trigonal Co<sub>2</sub>PdNi<sub>3</sub> (P3m1) by PBEsol → density of states N(E) averaged over approximately E<sub>F</sub> ± 0.2 eV 1.225 states/eV per atom, near-E<sub>F</sub> spin polarization -72.64 %, largest local magnetic moment (spin contribution) 1.764 μB
hexagonal ZrReS<sub>2</sub>Te<sub>2</sub> (P-6m2) by PBE+D3(BJ) → near-E<sub>F</sub> spin polarization 11.41 %